Compound, Symmetry, System, Theory, Remark, Result
unsupported 5-cation-layer HfO₂ (111) slab cleaved from the cubic Fm-3m phase, -, "at +3% biaxial strain, bare, held to its symmetry", r²SCAN+rVV10, not checked against measurements; keeps its phase only while its symmetry is held, "longitudinal surface stress along the 7.34 Å edge of the surface cell (negative if compressive) 5.87 N/m; surface stress ⊥ 7.34 Å cell edge (+ tensile, − compressive) 5.87 N/m; shear surface stress abs(f_12) (axis 1 along the 7.34 Å lattice vector) 0.01 N/m"
cubic Si, "Fd-3m, #227", "interstitial O at the perfect screw dislocation, Burgers vector 1/2⟨110⟩, line along ⟨110⟩, core structure: glide set, reconstructed with a double period, one defect per 15.4 Å of line", r2SCAN meta-GGA, -, "d_NN(O), bulk, q = 0 1.61 angstrom; Löwdin partial charge of O in the bulk for the 0 charge state -0.81 e; relaxation volume in the bulk, charge state 0 12.3 Å3"
ZrSiO4, I41/amd, H on O's site, HSE06 hybrid DFT, -, nearest-neighbor H-Si distance (charge state +1) 1.53 angstrom; displacement of H from the lattice site in charge state +1 0.22 angstrom; nearest-neighbor H-Zr distance (charge state -1) 1.92 angstrom; displacement of H from the lattice site in charge state -1 1.09 angstrom
a-InGaZnO₄, -, "O atom (bonded to 1 In, 2 Ga and 1 Zn; 3.33 Å from the defect) at an O vacancy holding one H (charge -1; as H on metal; the missing O was bonded to 3 In and 1 Ga; nearest metals In at 1.6 Å, In at 1.8 Å, In at 2.2 Å, Zn at 3.5 Å and Ga at 3.6 Å)", r2SCAN meta-GGA, "not checked against measurements; a learned potential made the glass; metals trap two of the electrons, and in HSE06 such forms are almost never as stable as charge +1; without the cell's charged background, about 0.2 eV higher per unit of positive charge; with the core hole its sign may differ", initial-state O 1s core-level shift (CLS) from the mean O binding energy in the defect-free film 0.36 eV; initial-state O 1s core-level binding energy shift relative to the same atom in the defect-free structure 0.03 eV
gaseous CrH, -, name: chromium monohydride, ωB97X-D3(BJ), -, zero point energy (ZPE) 0.099 eV; harm. freq. 1596 cm-1
a 5-atom Pt cluster on bare β-Mo2N(001), -, "lowest form found, unreacted with the surface", DFT (PBEsol), the same calculation in r2SCAN+rVV10 missed its lab check; the program warned about an electronic state, "cohesive energy per atom of the adsorbed cluster, including its bonding to the surface, vs. free atoms (positive = bound) 6.42 eV"
aqueous oxidation of the Si-Si bond of Si(OSiH3)2(SiH3)-SiH3 (a cluster model of silicon under its native oxide) by HO2⁻, -, "3 extra explicit H2O, [etchant] = 1 M, multistep oxidation pathway", PBE0-D3(BJ)/SMD//B3LYP-D4, "this method missed its lab check; the change with temperature is unreliable; rough, as its top isn't a saddle", lg(k/s⁻¹) per bond from Eyring theory at 80 °C and c(etchant) = 1 mol/L 7.0
hydroxylated cubic bixbyite In₂O₃(111) with 3.4 bridging OH groups per nm², -, "reaction OH* + EtSH → SEt* + H2O (surface group's replacement), 1.78 nm² surface cell", HSE06-D3(BJ)//r²SCAN+rVV10, not checked against measurements; a barrierless path may exist; a higher saddle may lie on the way; the saddle covers only a later part of the step, "forward barrier from the beginning of the reaction path 0.30 eV; saddle-point energy relative to the separated reactants -1.17 eV; E_b,rev referenced to the adsorbed products 0.49 eV; overall activation energy, largest rise from any state to a later one, with desorption included 0.75 eV"
HNMe2 adsorbed on bare Cu(111), -, "undissociated, 1.14 molecules/nm²", vdW-DF2, the same calculation in r2SCAN+rVV10 missed its lab check, adsorbate binding energy E_b (more negative = stronger binding) -0.66 eV
α-AlF3(01-12) with one added AlF3 unit, -, "ligand transfer F* + SiCl4 → Cl* + SiFCl3, which hands Cl to the added Al atom (originally bonded to 5 F; already with 1 Cl in place of as many F), 1.92 nm² cell", rev-vdW-DF2//r²SCAN+rVV10, r2SCAN+rVV10 missed its lab check on barriers; a lower path may exist; the barrier may be largely the molecule's release from another site, "activation energy from the adsorbed state 1.17 eV; transition-state energy vs. reactants at infinite separation 0.69 eV; reverse barrier height referenced to the adsorbed products 1.49 eV; overall energy barrier, desorption included (largest energy rise from any state to any later state) 1.17 eV"
180° domain wall on the (010) plane of Pca2_1 Hf₀.₆₂₅Zr₀.₃₇₅O₂, -, "phase flip of the tetragonal pattern, polar layers coincident across the wall, Pbca-like local stacking, a single random decoration of 168 lattice sites", HSE06 on r²SCAN+rVV10 geometries, not checked against measurements, "domain wall energy -7 mJ/m²; mean barrier for the wall to move one step, held flat (with oxygen staying in its cation tetrahedron) 543 mJ/m²"
hydroxylated m-ZrO₂(-111) with 4.5 × 10¹⁴ bridging OH/cm², -, "reaction O-[C4H12NSi]* + Ru(EtCp)2 → O-Ru(EtCp)* + [C4H12NSi]EtCp* (Ru(EtCp)2 = bis(ethylcyclopentadienyl)ruthenium) at a full inhibitor layer of bis(dimethylamino)dimethylsilane (bound by SiMe2(NMe2)2 + H* → SiC4H12N* + C2H7N; 2.3 per nm²), less one molecule per cell,, 1.33 nm² supercell", r²SCAN+rVV10, "not checked against measurements; from a constrained structure, not a true saddle", E_TS − E(separated reactants) 5.70 eV; activation barrier from the adsorbed state 6.88 eV
pair of neutral N and Rh atoms in vacuum, -, "zero of energy at infinitely separated atoms, lowest electronic state obtained", scalar-relativistic r²SCAN, not checked against measurements, energy relative to the separated atoms at R = 1 Å 29.18 eV; energy relative to the separated atoms at R = 1.1 Å 14.16 eV; energy relative to the separated atoms at R = 1.2 Å 5.535 eV; energy relative to the separated atoms at R = 1.3 Å 0.687 eV; energy relative to the separated atoms at R = 1.4 Å -1.930 eV; energy relative to the separated atoms at R = 1.5 Å -3.263 eV
single Sb atom on free-standing monolayer 1H-WS₂ with a V_WS6 vacancy complex (one W and its six S neighbours missing), -, as adsorbed, r²SCAN+rVV10, -, "Bader effective charge of Sb, positive for electron loss -0.40 e; Hirshfeld spin population of Sb, N↑ − N↓ 0.02 μB; total magnetic moment 1 μB; distance of closest approach between Sb and W atoms 2.96 angstrom"
H interstitial at the coincidence-lattice interface between Al₃Sc(111) and N-terminated TiN(111), -, "area per solute 0.87 nm², supercell with 1:4 surface cells, rotation angle 0°, in-plane strains in TiN of -3.4% and -3.4%", r2SCAN meta-GGA, "this method missed its lab check; an idealized interface, with no sites tried inside the TiN; the conductor would break within itself first", "effect of solute on work of separation, per solute atom, Rice-Wang (positive = cohesion-enhancing, negative = embrittling), TiN-side fracture surface carrying the solute -1.36 eV; solute-induced change in the work of separation per unit area, with the solute left on the TiN fracture surface -0.25 J/m²"
[Ga(NO₃)₂(H₂O)₄]⁺ cation in water, -, "octahedral, singlet, ligand bound by 2 O; ligand, in any protonation state: nitrate", ωB97M-V/SMD//B3LYP-D4 with no outer waters, -, Ga IAO atomic charge 1.36 e; average IAO charge per NO₃ ligand -0.64 e; average net charge per water ligand from IAO population analysis 0.23 e; IAO partial charge of the most positively charged hydrogen atom 0.456 e